First-principles data

PBE0-D3(BJ)//ωB97X-D3(BJ) gives the gas-phase ion-pair formation e⁻ + PhNMe2 → Ph⁺ + NMe2⁻ + e⁻ (parent molecule: N,N-dimethylaniline) (remark: not checked against measurements) a 0 K thermochemical threshold energy of 11.76 eV.